With AM05, we obtain for a neutral As self-interstitial in SrCu4As2 (space group P4_2/mnm) (cell size N_atoms = 28) a DOS near EF (about ±0.4 eV) of 0.287 states/eV per atom.
Calculations on a S dopant on a B site in Mg2B (space group C2/m) (1 of 18 replaced) with DFT-LDA yield a DOS near EF (about ±0.4 eV) of 0.301 states/eV per atom.
With DFT (PBEsol), we obtain for a Ga dopant on an Al site (next to 2 Co and 6 Fe) in FeCoAl2 (space group Pmma) (1 of 16 replaced) a DOS near EF (about ±0.4 eV) of 0.756 states/eV per atom, an electron spin polarization in an energy window around EF of -35.96 %, a total spin magnetic moment of the cell of 3.813 μB and a highest spin magnetic moment among all atomic sites of 0.748 μB.
Calculations on a Mo dopant on a Hf site (site 1 of 3) in Hf5Zn (space group Cmmm) (1 of 30 replaced) with r2SCAN+D3(BJ)-ATM yield a DOS near EF (about ±0.4 eV) of 0.920 states/eV per atom.
Calculations on an I dopant on a S site (site 3 of 3) in Ta4MoS3Se7 (space group Cm) (1 of 9 replaced) with BEEF-vdW yield a DOS near EF (about ±0.4 eV) of 0.539 states/eV per atom.
With optB86b-vdW, we obtain for a neutral Mg vacancy (10-fold site) in Ba2Mg6Ge3 (space group P31m) (33-atom cell) a DOS near EF (about ±0.4 eV) of 0.402 states/eV per atom.
Calculations on an Ir dopant on a Pt site (next to 4 Pt and 8 W) in WPt (space group Amm2) (1 of 18 replaced) with hybrid DFT (HSE06) yield a DOS near EF (about ±0.4 eV) of 0.391 states/eV per atom.
With DFT (r2SCAN), we obtain for a neutral In-on-Y antisite in YCoIn5 (space group P4/mmm) (28-atom cell) a DOS near EF (about ±0.4 eV) of 0.444 states/eV per atom.
Calculations on a W dopant on a Ta site (15-fold site) in Ta4Cr3 (space group Cmmm) (1 of 16 replaced) with hybrid DFT (HSE06) yield a DOS near EF (about ±0.4 eV) of 0.571 states/eV per atom.
Calculations on a neutral Ta vacancy in Ti2TaNbC3 (space group R3m) (cell size N_atoms = 28) with DFT (r2SCAN) yield a DOS near EF (about ±0.4 eV) of 0.487 states/eV per atom.
With r2SCAN+SOC, we obtain for a Zr dopant on a W site (site 2 of 3) in W3MoCrN5 (space group P3m1) (1 of 12 replaced) a DOS near EF (about ±0.4 eV) of 0.617 states/eV per atom.
Calculations on TiHf4NbC6 (space group P3m1) with r2SCAN-L yield a DOS near EF (about ±0.4 eV) of 0.199 states/eV per atom.
Calculations on a vanadium dopant on a Hf site (next to 3 N) in Hf3Zr3CN3 (space group Cm) (1 of 9 replaced) with DFT (PBEsol) yield a DOS near EF (about ±0.4 eV) of 0.541 states/eV per atom.
With hybrid DFT (HSE06), we obtain for a neutral Ge vacancy in CaPdPtGe2 (space group I-4m2) (25-atom cell) a DOS near EF (about ±0.4 eV) of 0.335 states/eV per atom.
Calculations on NiAl12 (space group Im-3) with DFT (r2SCAN) yield a DOS near EF (about ±0.4 eV) of 0.371 states/eV per atom.
With HSE12, we obtain for a Mn dopant on a Cu site (site 1 of 4) in Mg3YCu8 (space group Cm) (1 of 24 replaced) a DOS near EF (about ±0.4 eV) of 0.358 states/eV per atom, an electron spin polarization in an energy window around EF of 0.86 %, a total spin magnetic moment of the cell of 4.898 μB and a highest spin magnetic moment among all atomic sites of 4.351 μB.
Calculations on a neutral Br vacancy (next to 3 Fe) in MnFeBr4 (space group R-3m) (24-atom cell) with r2SCAN+rVV10 (remark: doubtful: the cell, or its vacuum, may be too small for this result) yield a DOS near EF (about ±0.4 eV) of 0.184 states/eV per atom.
With DFT (r2SCAN), we obtain for YPtAuIn (space group F-43m) a DOS near EF (about ±0.4 eV) of 0.436 states/eV per atom.
With hybrid DFT (HSE06), we obtain for Sc6P2S3O (space group P-1) a DOS near EF (about ±0.4 eV) of 0.295 states/eV per atom.
Calculations on BaPdGa6 (space group P4/mmm) with r2SCAN+SOC yield a DOS near EF (about ±0.4 eV) of 0.295 states/eV per atom.
With BEEF-vdW, we obtain for a neutral Ga vacancy in ordered BaGa0.5Al0.5 (space group R3m) (cell size N_atoms = 28) a DOS near EF (about ±0.4 eV) of 0.972 states/eV per atom.
With hybrid DFT (HSE06), we obtain for an In dopant on a Zn site in Zr2AuZn (space group I4/mmm) (1 of 8 replaced) a DOS near EF (about ±0.4 eV) of 0.805 states/eV per atom.
With OFR2, we obtain for LaIrAl3 (space group I4mm) a DOS near EF (about ±0.4 eV) of 0.590 states/eV per atom.
With DFT (r2SCAN), we obtain for RhPtCu6 (space group P4/mmm) a DOS near EF (about ±0.4 eV) of 0.648 states/eV per atom.